{"formula": "reaction Mo(PhEt)2* → Mo(cyclo[C(CHCH3)CHCHCHCHCH])(PhEt)* + H* on Mo(321)", "case": "PhEt: ethylbenzene", "xc": "harmonic transition-state theory on RPBE//rev-vdW-DF2", "remark": "close to its periodic image, so may depend on the cell's size", "log10 of the reverse rate coefficient in s⁻¹ per surface site at 300 °C, for unit coverages of the reacting species": 5.7}
{"formula": "SiF₃CH₃(ads) → SiF₂CH₃(ads) + F(ads) on Si-terminated C54-phase TiSi₂(111)", "xc": "harmonic transition-state theory on RPBE//rev-vdW-DF2", "log10 of the reverse rate coefficient in s⁻¹ per surface site at 300 °C, for unit coverages of the reacting species": 4.6, "log₁₀ of the surface reaction probability per collision from the gas phase at 300 °C": -15.9}
{"formula": "the reaction O2* → 2 O* on Ru(0001) precovered with 1.9 (Cp) per nm²", "case": "1.59 nm² cell", "xc": "harmonic transition-state theory on rev-vdW-DF2", "remark": "this method missed its lab check on clean surfaces' barriers; the saddle is mainly another motion than the bond's breaking", "log10 of the reverse rate coefficient in s⁻¹ per surface site at 300 °C, for unit coverages of the reacting species": -19.7}
{"formula": "reaction MoH2Cp2* + H* → MoHCp2* + H2* on Si-terminated hexagonal MoSi2(10-11)", "xc": "harmonic transition-state theory on optB88-vdW//rev-vdW-DF2", "remark": "the same calculation in rev-vdW-DF2 missed its lab check on barriers; the surface itself rearranges", "log10 of the reverse rate coefficient in s⁻¹ per surface site at 300 °C, for unit coverages of the reacting species": 1.7}
{"formula": "dissociation of adsorbed HCl into adsorbed Cl and H on Rh(111) with 6.0 preadsorbed I atoms per nm²", "case": "lateral cell area: 1.01 nm²", "xc": "harmonic transition-state theory on RPBE//rev-vdW-DF2", "log10 of the reverse rate coefficient in s⁻¹ per surface site at 300 °C, for unit coverages of the reacting species": 7.9}
{"formula": "MoF₆(a) + H(a) → MoF₅(a) + HF(a) step on a β-Mo₂N(001) slab with both Mo and N in the terminating layer", "xc": "harmonic transition-state theory on rev-vdW-DF2", "remark": "this method missed its lab check on barriers; the saddle has no imaginary mode on a rigid slab; a lower path, on which other bonds change too, may exist; a lower minimum than the products' lies just after the saddle", "log10 of the reverse rate coefficient in s⁻¹ per surface site at 300 °C, for unit coverages of the reacting species": -6.0}